First-principles data

Compound	Space group	Theory	Result
Ca2Ir3O8	R-3m	r2SCAN meta-GGA	interband ε2 (0.5 eV) 27; interband ε2 (0.75 eV) 16; interband ε2 (1 eV) 7.5; interband ε2 (1.25 eV) 3.3; interband ε2 (1.5 eV) 0.76; interband ε2 (2 eV) 0.05
BaCe2ZnP4	Cmcm	HSE06 hybrid DFT	calculated band gap 0.93 eV
La3Ga4AmO12	Pm	r2SCAN meta-GGA	mean electron mass 10.00 electron masses
LaMnNi3Al	P-6m2, No. 187	r2SCAN meta-GGA	width of hyperbolic range 0.00 eV; mean interband ε2 from 800 to 2500 nm 39
Cs2CdF5	P4/mmm, No. 123	r2SCAN meta-GGA	reflectance (450 nm) 53 %; reflectance (550 nm) 16 %; reflectance (633 nm) 6 %; reflectance (650 nm) 5 %
Y3NTe3	P2_1/c, No. 14	r2SCAN+rVV10	mean electron mass 1.10 electron masses
K2MnSe2S	P-1	r2SCAN+rVV10	mean electron mass 8.10 electron masses
Y5Se5S2	C2/m, No. 12	r2SCAN+rVV10	interband ε2 (3 eV) 0.99; interband ε2 (5 eV) 9.1
Li2AgLaBr6	R3, No. 146	r2SCAN+rVV10	energy above hull 60 meV/atom; cohesive energy 3.59 eV/atom; density 4.50 g/cm³
La3Mg4Ge4	Immm, No. 71	r2SCAN meta-GGA	bulk modulus 61 GPa
Yb2Ti2O7 (ytterbium dititanate)	Fd-3m, No. 227	r2SCAN meta-GGA	field gradient Vzz (Ti) 5.07 ×10²¹ V/m²; field gradient's asymmetry (Ti) 0.00; quadrupole coupling size (Ti) 30.3 MHz; highest NQR line (Ti) 6.49 MHz
Sr8AuP5	I-4, No. 82	r2SCAN+rVV10	volume 28.4 Å³ per atom
MnCoPt6	P4/mmm	r2SCAN meta-GGA	states at the Fermi level per eV per atom of its element (Mn 3d) 0.17; states at the Fermi level per eV per atom of its element (Co 3d) 0.64; states at the Fermi level per eV per atom of its element (Pt 5d) 0.88
Mn3Si5	P-4n2, No. 118	r2SCAN meta-GGA	energy of formation -0.21 eV per atom
Cr3PtN	P-4m2, No. 115	r2SCAN meta-GGA	volume 12.4 Å³ per atom
Y2Co3Ga	P6_3/mmc, No. 194	r2SCAN meta-GGA	mean spins with what they induce (Co) 1.32 μB
Y2Ag2Zn15	R-3m, No. 166	r2SCAN meta-GGA	width of hyperbolic range 0.00 eV; mean interband ε2 from 800 to 2500 nm 49
OsSe2Br12	C2/m	HSE06 hybrid DFT	calculated band gap 1.34 eV
ScCo2CP	Cmcm	r2SCAN meta-GGA	net moment 0.10 μB per atom
SrAg2InSe4	I-42m, No. 121	r2SCAN+rVV10	mean Bader charge (Ag) 0.36 e; mean Bader charge (Sr) 1.55 e; mean Bader charge (In) 1.11 e; mean Bader charge (Se) -0.84 e
PbAt4O12	P-1	r2SCAN meta-GGA	electrons per atom (filled shells, Pb 6s) 0.9; band centre from the valence band top (filled shells, Pb 6s) -7.18 eV; electrons per atom (filled shells, Pb 6p) 0.8; band centre from the valence band top (filled shells, Pb 6p) -3.78 eV; electrons per atom (filled shells, At 6p) 2.0; band centre from the valence band top (filled shells, At 6p) -4.85 eV
HgMo(SO4)2	R-3	r2SCAN+U shifted to the HSE06 gap	calculated onset above band gap 0.02 eV; onset of direct absorption at 10 per μm 1.27 eV; direct absorption at 589 nm 7.6 per μm; efficiency of an ideal solar cell 0.5 μm thick by direct absorption 22.5 %
LiTlSrCl4	P2_1/m, No. 11	HSE06 hybrid DFT	calculated band gap 5.44 eV
LaMgAg	P-62m, No. 189	r2SCAN meta-GGA	interband ε2 (0.5 eV) 94; interband ε2 (0.75 eV) 53; interband ε2 (1 eV) 31; interband ε2 (1.25 eV) 27; interband ε2 (1.5 eV) 25; interband ε2 (2 eV) 14